First-principles data

crystal	case	functional	remark	result
W(110) with 3.5 Cl/nm² on the terrace	etch step *WO2Cl + *Cl → WO2Cl2(g) (the W is an adatom, and takes Cl from the terrace), lateral cell area of 1.13 nm²	r²SCAN+rVV10	-	tungsten-chlorine distance in the transition-state geometry, for the bond that forms 3.07 Å; length of the shortest of 3 scissile W-Cl bonds in the transition-state geometry 2.42 Å; W–Cl separation at the saddle point (longest of 3 bonds broken in the reaction) 3.43 Å; minimum possible magnitude of the TS imaginary frequency 91 cm^-1
uncovered Rh(111) surface	reaction WCl5 → WCl4* + Cl* (dissociative adsorption), 0.99 nm² slab cell	r²SCAN+rVV10	r2SCAN+rVV10's magnetism here may be an artefact	d(W–Cl) at the TS (bond cleaved) 3.16 Å; lower bound on ν_imag at the transition state 93 cm^-1